Calculated properties

[r²SCAN+rVV10//rev-vdW-DF2] surface reaction MoCl4_ads → MoCl3_ads + Cl_ads on Mo(321) with 5.4 × 10¹⁴ cm⁻² of preadsorbed Si, 1.11 nm² of surface per periodic cell (remark: the same calculation in rev-vdW-DF2 missed its lab check on clean surfaces' barriers): transition-state energy relative to the gas-phase reactant = -3.69 eV, ΔE_a,app (covered − clean), with gas-phase reference states = 2.47 eV
[rev-vdW-DF2] Si2H6* → 2 SiH3* step on the Ni/Si-terminated NiSi(111) surface at a precoverage of 2.6 PF3 per nm², 1.16 nm² of surface per periodic cell (remark: this method missed its lab check on clean surfaces' barriers; the surface itself rearranges; the layer rearranges into a higher form than its reference, and a lower one may exist; any barrier to entering the layer is left out): transition-state energy relative to the gas-phase reactant = 0.26 eV